DFT results

Task: estimate the LDA result for the (0001) facet of La₃Y₂ intermetallic (R3̄m, No. 166) (14.6 Å thin film).
Answer: work function 3.26 eV

Task: estimate the TM result for the (100) facet of Ru₂CoNiAl₄ intermetallic (I4/mmm, No. 139) (10.4 Å thin film).
Answer: work function 4.86 eV

Task: estimate the HISS result for the (112̄0) facet of tantalum niobium indium carbide (TaNbInC) (P6̄m2, No. 187) (7.9 Å thin film).
Answer: work function 3.76 eV

Q: What does HLE17 give for the (001) facet of hafnium niobium antimonide (HfNb₂Sb) (Cmcm, No. 63) (7.1 Å thin film)?
A: The work function is 4.27 eV.

Q: What does r²SCAN+SOC give for Ti₄CSb₂ (001) (I4/mmm, No. 139) (14.0 Å thin film)?
A: The work function is 3.69 eV.

Q: What does HSE give for a (112̄0)-oriented film of lanthanum aluminum selenide (La₂Al₂Se) (film thickness ~9 Å, plane indexed on the ordered lattice, Lu replacing the outermost La atoms)?
A: The work function is 4.02 eV.

Task: estimate the vdW-DF3-opt1 result for the (10-10) surface of BaPt3 (R-3m) (7.9 Å film).
Answer: work function 4.22 eV

Q: What does HSE give for the (001) facet of ruthenium copper oxide (RuCuO₄) (P2₁/c, No. 14) (10.3 Å thin film)?
A: The work function is 6.23 eV.